Relaxed structures from a DFT study of the reaction O-H* + Ti(NMe2)4 → O-Ti(NMe2)3* + HNMe2 (first ligand exchange) on hydroxylated rutile SnO2(110), with 4.7 terminal OH and 4.7 bridging OH per nm²

They can include metastable forms and reference structures, such as a clean host or a free molecule. Learned potentials proposed many of the starting structures, and made any amorphous part.

A slab (C6H41N3O108Sn48Ti), relaxed in r2SCAN+rVV10 with the first 90 atoms held:
207
Lattice="11.7086 0 0 4.0184 10.9974 0 0 0 35" pbc="T T F"
H 0.828 0.143 6.003
H 3.453 1.976 6.006
H 6.062 3.806 6
H 8.692 5.643 6.003
H 11.317 7.475 6.007
H 13.927 9.304 6.001
O 2.922 1.295 6.444
O 5.537 3.125 6.444
O 8.164 4.962 6.444
O 10.786 6.794 6.445
O 13.402 8.622 6.445
O 4.319 10.459 6.444
H 6.565 1.755 6.693
H 9.187 3.588 6.692
H 11.807 5.422 6.694
H 2.718 7.256 6.695
H 5.341 9.089 6.694
H 7.963 10.921 6.693
O 7.095 1.01 7.107
O 9.716 2.843 7.107
O 12.337 4.676 7.109
O 3.249 6.51 7.108
O 5.871 8.343 7.108
O 8.492 10.176 7.108
O 9.669 0.12 8.24
O 12.29 1.953 8.241
O 3.202 3.786 8.242
O 5.824 5.618 8.24
O 8.445 7.452 8.241
O 11.066 9.284 8.242
Sn 2.659 1.777 8.392
Sn 5.279 3.61 8.392
Sn 7.901 5.443 8.391
Sn 10.522 7.275 8.392
Sn 13.143 9.109 8.392
Sn 4.056 10.942 8.392
Sn 8.5 1.793 8.464
Sn 11.122 3.626 8.466
Sn 2.034 5.459 8.466
Sn 4.655 7.292 8.465
Sn 7.277 9.125 8.466
Sn 9.898 10.958 8.466
O 4.719 1.633 8.638
O 7.339 3.466 8.635
O 9.961 5.299 8.638
O 12.582 7.132 8.638
O 3.494 8.965 8.635
O 6.116 10.798 8.637
O 7.262 0.776 9.745
O 9.883 2.609 9.745
O 12.504 4.442 9.746
O 3.417 6.274 9.746
O 6.038 8.107 9.745
O 8.659 9.94 9.746
O 11.658 0.071 10.449
O 2.571 1.904 10.45
O 5.192 3.738 10.449
O 7.813 5.57 10.449
O 10.434 7.403 10.45
O 13.056 9.236 10.45
Sn 1.314 0.911 11.747
O 5.114 1.058 11.712
Sn 3.936 2.744 11.747
O 7.735 2.891 11.712
Sn 6.556 4.577 11.747
O 10.356 4.724 11.713
Sn 9.178 6.41 11.747
O 12.977 6.557 11.713
Sn 11.799 8.243 11.747
O 3.89 8.39 11.713
Sn 14.42 10.076 11.748
O 6.511 10.223 11.714
Sn 7.173 0.904 11.802
Sn 9.794 2.737 11.802
Sn 12.415 4.57 11.802
Sn 3.328 6.403 11.802
Sn 5.949 8.236 11.802
Sn 8.57 10.069 11.802
O 9.226 0.759 11.857
O 11.847 2.592 11.857
O 2.76 4.425 11.858
O 5.381 6.258 11.858
O 8.002 8.091 11.858
O 10.623 9.924 11.857
O 2.657 1.782 13.054
O 5.278 3.615 13.054
O 7.899 5.448 13.054
O 10.52 7.28 13.054
O 13.141 9.114 13.054
O 4.054 10.947 13.054
O 7.12 0.977 13.849
O 9.741 2.812 13.847
O 12.363 4.644 13.847
O 3.277 6.469 13.845
O 5.902 8.304 13.844
O 8.528 10.141 13.848
O 9.643 0.168 15.04
O 12.26 1.998 15.038
O 5.798 5.665 15.045
O 8.419 7.496 15.043
Sn 11.696 0.019 15.106
Sn 2.602 1.847 15.108
Sn 5.227 3.685 15.095
O 3.172 3.826 15.054
Sn 7.851 5.518 15.099
Sn 4.619 7.344 15.144
Sn 10.473 7.351 15.097
Sn 7.247 9.178 15.141
Sn 13.097 9.189 15.108
O 11.041 9.33 15.057
Sn 5.845 0.014 15.161
O 4.663 1.698 15.198
Sn 8.466 1.846 15.152
O 7.287 3.533 15.191
Sn 11.086 3.677 15.153
O 9.909 5.365 15.191
Sn 13.706 5.51 15.152
O 12.531 7.2 15.198
O 3.446 9.028 15.178
O 6.066 10.858 15.184
O 3.369 6.344 16.443
O 5.989 8.191 16.439
O 7.211 0.855 16.451
O 9.83 2.687 16.453
O 12.447 4.519 16.452
O 8.598 10.013 16.458
O 5.143 3.813 17.148
O 11.622 0.135 17.158
O 2.5 1.947 17.17
O 7.765 5.65 17.157
O 10.378 7.477 17.155
O 13.034 9.322 17.167
O 3.838 8.439 18.25
O 5.065 1.114 18.262
O 7.681 2.957 18.266
O 10.301 4.791 18.283
O 12.932 6.616 18.268
O 6.471 10.274 18.349
Sn 3.9 2.786 18.408
Sn 6.524 4.628 18.431
Sn 9.143 6.464 18.441
Sn 11.778 8.295 18.412
Sn 1.256 0.945 18.493
Sn 7.125 0.976 18.506
Sn 9.741 2.81 18.508
Sn 12.364 4.644 18.508
Sn 3.281 6.466 18.493
Sn 5.884 8.317 18.477
Sn 8.532 10.135 18.516
Sn 14.419 10.138 18.486
O 2.732 4.461 18.648
O 5.363 6.303 18.648
O 10.607 9.963 18.645
O 9.192 0.807 18.669
O 11.814 2.649 18.673
O 7.962 8.131 18.695
O 2.708 1.773 19.785
O 5.301 3.578 19.783
O 7.924 5.413 19.802
O 10.554 7.256 19.79
O 13.158 9.061 19.789
O 4.097 10.894 19.806
H 5.833 2.832 20.191
H 8.457 4.663 20.205
H 11.086 6.511 20.2
H 13.691 8.35 20.236
H 3.198 1.052 20.258
O 6.846 1.451 20.459
O 9.45 3.274 20.466
O 12.113 5.141 20.462
O 3.074 6.903 20.461
O 5.526 8.558 20.487
O 8.371 10.63 20.48
H 5.058 7.759 20.787
H 6.256 0.789 20.853
H 8.847 2.625 20.859
H 11.576 4.467 20.902
H 2.535 6.222 20.888
H 8.054 9.894 21.017
H 11.575 1.945 21.344
H 9.926 0.729 21.512
H 1.363 2.818 21.68
Ti 4.698 10.087 21.669
H 12.664 10.56 21.828
C 12.394 2.039 22.055
H 6.985 7.822 22.076
N 1.396 0.786 22.227
C 13.623 10.943 22.197
N 14.607 9.879 22.267
H 3.256 1.729 22.511
H 13.194 8.352 22.574
C 2.593 1.006 23.012
H 11.976 2.392 23.011
C 14.105 8.76 23.036
H 3.137 7.963 23.091
C 6.662 8.086 23.081
N 5.606 9.071 23.059
H 3.146 0.08 23.156
H 9.433 0.397 23.185
H 6.342 7.163 23.589
H 7.535 8.459 23.641
H 2.353 1.428 23.999
H 13.838 9.067 24.057
C 5.243 9.428 24.421
H 4.482 10.209 24.434
H 4.854 8.557 24.968
H 6.117 9.795 24.978

A slab (C6H41N3O108Sn48Ti), relaxed in r2SCAN+rVV10 with the first 90 atoms held:
207
Lattice="11.7086 0 0 4.0184 10.9974 0 0 0 35" pbc="T T F"
H 0.828 0.143 6.003
H 3.453 1.976 6.006
H 6.062 3.806 6
H 8.692 5.643 6.003
H 11.317 7.475 6.007
H 13.927 9.304 6.001
O 2.922 1.295 6.444
O 5.537 3.125 6.444
O 8.164 4.962 6.444
O 10.786 6.794 6.445
O 13.402 8.622 6.445
O 4.319 10.459 6.444
H 6.565 1.755 6.693
H 9.187 3.588 6.692
H 11.807 5.422 6.694
H 2.718 7.256 6.695
H 5.341 9.089 6.694
H 7.963 10.921 6.693
O 7.095 1.01 7.107
O 9.716 2.843 7.107
O 12.337 4.676 7.109
O 3.249 6.51 7.108
O 5.871 8.343 7.108
O 8.492 10.176 7.108
O 9.669 0.12 8.24
O 12.29 1.953 8.241
O 3.202 3.786 8.242
O 5.824 5.619 8.24
O 8.445 7.452 8.241
O 11.066 9.284 8.242
Sn 2.659 1.777 8.392
Sn 5.279 3.61 8.392
Sn 7.901 5.443 8.391
Sn 10.522 7.275 8.392
Sn 13.143 9.109 8.392
Sn 4.056 10.942 8.392
Sn 8.5 1.793 8.464
Sn 11.122 3.626 8.466
Sn 2.034 5.459 8.466
Sn 4.655 7.292 8.465
Sn 7.277 9.125 8.466
Sn 9.898 10.958 8.466
O 4.719 1.633 8.638
O 7.339 3.466 8.635
O 9.961 5.299 8.638
O 12.582 7.132 8.639
O 3.494 8.965 8.635
O 6.116 10.798 8.637
O 7.262 0.776 9.745
O 9.883 2.609 9.745
O 12.504 4.442 9.746
O 3.417 6.274 9.745
O 6.038 8.107 9.745
O 8.659 9.94 9.746
O 11.658 0.071 10.449
O 2.571 1.904 10.45
O 5.192 3.738 10.449
O 7.813 5.571 10.449
O 10.434 7.403 10.45
O 13.055 9.236 10.45
Sn 1.314 0.911 11.747
O 5.114 1.058 11.712
Sn 3.936 2.744 11.747
O 7.735 2.891 11.712
Sn 6.556 4.577 11.747
O 10.356 4.724 11.713
Sn 9.178 6.41 11.747
O 12.977 6.557 11.713
Sn 11.799 8.243 11.747
O 3.89 8.39 11.713
Sn 14.42 10.076 11.748
O 6.511 10.223 11.714
Sn 7.173 0.905 11.802
Sn 9.794 2.737 11.802
Sn 12.415 4.57 11.802
Sn 3.328 6.403 11.802
Sn 5.949 8.236 11.802
Sn 8.57 10.069 11.802
O 9.226 0.759 11.857
O 11.847 2.592 11.857
O 2.76 4.425 11.857
O 5.381 6.258 11.858
O 8.002 8.091 11.858
O 10.623 9.924 11.857
O 2.657 1.782 13.054
O 5.278 3.615 13.054
O 7.899 5.448 13.054
O 10.52 7.281 13.055
O 13.141 9.114 13.055
O 4.054 10.947 13.054
O 7.115 0.978 13.847
O 9.74 2.815 13.847
O 12.359 4.647 13.845
O 3.282 6.464 13.843
O 5.908 8.299 13.845
O 8.533 10.133 13.85
O 9.639 0.165 15.031
O 12.264 2.004 15.029
O 8.421 7.495 15.048
Sn 11.697 0.019 15.098
Sn 2.6 1.845 15.116
Sn 8.466 1.844 15.15
Sn 5.225 3.68 15.097
O 3.169 3.824 15.061
Sn 7.852 5.516 15.098
Sn 13.705 5.51 15.142
O 5.797 5.662 15.052
Sn 4.625 7.345 15.143
Sn 10.474 7.352 15.099
Sn 7.246 9.177 15.146
Sn 13.101 9.189 15.112
O 11.044 9.331 15.068
Sn 5.842 0.012 15.163
O 4.659 1.694 15.195
O 7.285 3.532 15.194
Sn 11.088 3.678 15.156
O 9.911 5.366 15.192
O 12.533 7.202 15.198
O 3.447 9.021 15.167
O 6.072 10.857 15.17
O 7.203 0.859 16.447
O 9.828 2.688 16.449
O 3.362 6.355 16.436
O 5.989 8.191 16.449
O 12.449 4.537 16.451
O 8.594 10.008 16.467
O 11.632 0.124 17.118
O 2.495 1.925 17.186
O 5.13 3.797 17.151
O 7.766 5.654 17.155
O 10.389 7.48 17.159
O 13.06 9.309 17.179
O 5.056 1.114 18.247
O 7.687 2.962 18.27
O 10.298 4.789 18.274
O 12.948 6.625 18.303
O 3.866 8.434 18.317
Sn 3.884 2.775 18.426
Sn 6.524 4.613 18.414
Sn 9.152 6.457 18.433
Sn 11.788 8.306 18.422
O 6.469 10.243 18.398
Sn 1.232 0.93 18.514
Sn 7.115 0.984 18.503
Sn 9.755 2.796 18.507
Sn 12.363 4.649 18.509
Sn 3.29 6.459 18.474
Sn 5.901 8.296 18.498
Sn 8.531 10.134 18.527
Sn 14.433 10.163 18.493
O 9.162 0.815 18.642
O 11.822 2.671 18.644
O 5.366 6.282 18.61
O 10.607 9.962 18.642
O 2.735 4.466 18.665
O 7.969 8.118 18.735
O 2.695 1.755 19.824
O 5.301 3.573 19.785
O 7.93 5.398 19.8
O 10.574 7.239 19.784
O 13.158 9.084 19.817
O 4.023 10.979 19.756
H 3.226 1.025 20.243
H 5.835 2.818 20.185
H 8.464 4.637 20.186
H 11.107 6.486 20.187
H 13.679 8.361 20.241
O 6.806 1.442 20.458
O 9.475 3.29 20.463
O 12.091 5.116 20.469
O 3.157 6.932 20.463
O 8.401 10.671 20.475
H 4.687 7.72 20.643
O 5.533 8.252 20.593
H 6.17 0.79 20.799
H 8.947 2.601 20.891
H 11.522 4.439 20.865
H 2.755 6.216 20.972
H 8.116 9.953 21.074
H 6.532 5.872 21.782
H 8.348 6.997 21.774
H 15.596 10.877 21.838
H 9.689 8.116 21.963
H 4.999 5.099 22.16
C 8.778 7.744 22.445
Ti 5.953 8.548 22.459
C 5.828 5.676 22.592
N 7.843 8.835 22.68
C 4.041 10.905 22.918
H 9.373 10.239 23.031
H 0.362 0.917 23.188
N 5.342 6.91 23.186
H 6.333 5.042 23.334
N 5.022 9.919 23.318
H 9.062 7.248 23.383
H 14.793 10.727 23.428
C 8.45 9.873 23.498
H 7.774 10.721 23.61
H 3.474 6.119 23.734
C 4.319 6.667 24.176
H 8.713 9.495 24.497
H 3.936 7.603 24.58
C 5.338 9.94 24.733
H 4.701 6.058 25.007
H 6.054 9.149 24.989
H 5.782 10.899 25.03
H 4.438 9.779 25.343

A slab (C6H41N3O108Sn48Ti), relaxed in r2SCAN+rVV10 with the first 90 atoms held:
207
Lattice="11.7086 0 0 4.0184 10.9974 0 0 0 35" pbc="T T F"
H 0.828 0.143 6.003
H 3.453 1.976 6.006
H 6.062 3.806 6
H 8.692 5.643 6.003
H 11.317 7.475 6.007
H 13.927 9.304 6.001
O 2.922 1.295 6.444
O 5.537 3.125 6.444
O 8.164 4.962 6.444
O 10.786 6.794 6.445
O 13.402 8.622 6.445
O 4.319 10.459 6.444
H 6.565 1.755 6.693
H 9.187 3.588 6.692
H 11.807 5.422 6.694
H 2.718 7.256 6.695
H 5.341 9.089 6.694
H 7.963 10.921 6.693
O 7.095 1.01 7.107
O 9.716 2.843 7.107
O 12.337 4.676 7.109
O 3.249 6.51 7.108
O 5.871 8.343 7.108
O 8.492 10.176 7.108
O 9.669 0.12 8.24
O 12.29 1.953 8.241
O 3.202 3.786 8.242
O 5.824 5.619 8.24
O 8.445 7.452 8.241
O 11.066 9.284 8.242
Sn 2.659 1.777 8.392
Sn 5.279 3.61 8.392
Sn 7.901 5.443 8.391
Sn 10.522 7.275 8.392
Sn 13.143 9.109 8.392
Sn 4.056 10.942 8.392
Sn 8.5 1.793 8.464
Sn 11.122 3.626 8.466
Sn 2.034 5.459 8.466
Sn 4.655 7.292 8.465
Sn 7.277 9.125 8.466
Sn 9.898 10.958 8.466
O 4.719 1.633 8.638
O 7.339 3.466 8.635
O 9.961 5.299 8.638
O 12.582 7.132 8.639
O 3.494 8.965 8.635
O 6.116 10.798 8.637
O 7.262 0.776 9.745
O 9.883 2.609 9.745
O 12.504 4.442 9.746
O 3.417 6.274 9.745
O 6.038 8.107 9.745
O 8.659 9.94 9.746
O 11.658 0.071 10.449
O 2.571 1.904 10.45
O 5.192 3.738 10.449
O 7.813 5.571 10.449
O 10.434 7.403 10.45
O 13.055 9.236 10.45
Sn 1.314 0.911 11.747
O 5.114 1.058 11.712
Sn 3.936 2.744 11.747
O 7.735 2.891 11.712
Sn 6.556 4.577 11.747
O 10.356 4.724 11.713
Sn 9.178 6.41 11.747
O 12.977 6.557 11.713
Sn 11.799 8.243 11.747
O 3.89 8.39 11.713
Sn 14.42 10.076 11.748
O 6.511 10.223 11.714
Sn 7.173 0.905 11.802
Sn 9.794 2.737 11.802
Sn 12.415 4.57 11.802
Sn 3.328 6.403 11.802
Sn 5.949 8.236 11.802
Sn 8.57 10.069 11.802
O 9.226 0.759 11.857
O 11.847 2.592 11.857
O 2.76 4.425 11.857
O 5.381 6.258 11.858
O 8.002 8.091 11.858
O 10.623 9.924 11.857
O 2.657 1.782 13.054
O 5.278 3.615 13.054
O 7.899 5.448 13.054
O 10.52 7.281 13.055
O 13.141 9.114 13.055
O 4.054 10.947 13.054
O 7.115 0.977 13.847
O 9.74 2.815 13.847
O 12.359 4.647 13.845
O 3.282 6.464 13.843
O 5.908 8.299 13.845
O 8.533 10.133 13.85
O 9.638 0.166 15.031
O 12.264 2.004 15.029
O 8.421 7.496 15.048
Sn 11.697 0.019 15.098
Sn 2.599 1.845 15.116
Sn 8.466 1.844 15.15
Sn 5.225 3.68 15.097
O 3.169 3.824 15.061
Sn 7.852 5.516 15.098
Sn 13.705 5.51 15.142
O 5.796 5.662 15.052
Sn 4.625 7.345 15.143
Sn 10.474 7.352 15.099
Sn 7.246 9.177 15.146
Sn 13.101 9.189 15.112
O 11.044 9.331 15.067
Sn 5.842 0.012 15.163
O 4.659 1.694 15.194
O 7.285 3.532 15.194
Sn 11.088 3.678 15.156
O 9.91 5.366 15.192
O 12.533 7.202 15.198
O 3.447 9.021 15.167
O 6.072 10.857 15.17
O 7.203 0.859 16.447
O 9.828 2.688 16.449
O 3.362 6.355 16.436
O 5.989 8.192 16.449
O 12.449 4.537 16.451
O 8.594 10.008 16.467
O 11.632 0.123 17.117
O 2.494 1.925 17.187
O 5.13 3.797 17.151
O 7.766 5.654 17.155
O 10.389 7.48 17.159
O 13.06 9.309 17.178
O 5.055 1.114 18.248
O 7.686 2.962 18.269
O 10.298 4.789 18.274
O 12.948 6.626 18.303
O 3.866 8.434 18.317
Sn 3.884 2.775 18.425
Sn 6.524 4.613 18.414
Sn 9.152 6.457 18.433
Sn 11.788 8.306 18.421
O 6.469 10.243 18.399
Sn 1.231 0.93 18.515
Sn 7.115 0.984 18.504
Sn 9.755 2.796 18.508
Sn 12.363 4.65 18.509
Sn 3.29 6.459 18.474
Sn 5.901 8.295 18.498
Sn 8.531 10.134 18.527
Sn 14.432 10.163 18.493
O 9.162 0.815 18.641
O 11.822 2.671 18.644
O 5.366 6.282 18.61
O 10.606 9.962 18.642
O 2.735 4.466 18.665
O 7.969 8.118 18.735
O 2.694 1.756 19.824
O 5.3 3.574 19.785
O 7.93 5.398 19.8
O 10.574 7.239 19.783
O 13.157 9.085 19.817
O 4.022 10.98 19.756
H 3.225 1.026 20.243
H 5.834 2.819 20.185
H 8.464 4.637 20.185
H 11.107 6.486 20.186
H 13.678 8.361 20.241
O 6.806 1.441 20.458
O 9.474 3.29 20.463
O 12.09 5.117 20.469
O 3.157 6.932 20.463
O 8.401 10.669 20.475
H 4.687 7.722 20.643
O 5.534 8.252 20.594
H 6.17 0.789 20.8
H 8.946 2.601 20.89
H 11.522 4.44 20.865
H 2.754 6.217 20.972
H 8.12 9.949 21.074
H 6.525 5.869 21.775
H 8.349 6.985 21.78
H 15.608 10.879 21.838
H 9.693 8.101 21.967
H 4.994 5.097 22.163
C 8.781 7.733 22.449
Ti 5.958 8.545 22.459
C 5.826 5.673 22.59
N 7.85 8.827 22.68
C 4.057 10.91 22.917
H 9.383 10.227 23.029
H 0.385 0.92 23.182
N 5.344 6.908 23.185
H 6.335 5.04 23.329
N 5.032 9.919 23.318
H 9.063 7.239 23.389
H 14.809 10.74 23.431
C 8.458 9.866 23.496
H 7.786 10.716 23.605
H 3.478 6.119 23.741
C 4.324 6.667 24.179
H 8.72 9.489 24.496
H 3.943 7.605 24.582
C 5.35 9.94 24.733
H 4.709 6.06 25.011
H 6.063 9.147 24.989
H 5.799 10.898 25.027
H 4.451 9.784 25.343
